Formula  Space group  System  Theory  Calculated max. energy gap near E_F [eV]  Calculated energy separation between the highest filled and lowest empty states [eV]
Ga5Al3As4Sb4  Cm  Bi substituting for Sb (site 1 of 4), 1 in 8  DFT-HSE06  0.576  0.576